First-principles data

1. Ta15RuAg16O48 (R-3): r2SCAN total magnetic moment per atom 0.00 μB per atom
2. sodium aluminum molybdate (NaAlMo2O8) (C2/c): r²SCAN+rVV10, averaged at 300 K average effective mass of holes 6.61 m0